Formula	Case	Functional	Remark	Elastic constant C11 [GPa]	Elastic constant C22 [GPa]	Elastic constant C33 [GPa]	Elastic constant C23 [GPa]	Elastic constant C13 [GPa]	Elastic constant C12 [GPa]
polar orthorhombic (Pca21) Hf0.5Zr0.5O2 with Ti on 12.5% of the cation sites	(111) film at +2% biaxial strain, one quasi-random Hf14Zr14Ti4O64 cell, single domain, axis 1 the long one and 3 along the polarization as counted from fluorite	DFT (LDA)	not checked against measurements	241	357	354	100	49	78